{"compound": "NaNdO2", "space_group": "#141", "method": "r2SCAN", "bulk elastic modulus [GPa]": 93}
{"compound": "TaPt7", "space_group": "P-6m2", "method": "r2SCAN", "bulk elastic modulus [GPa]": 276}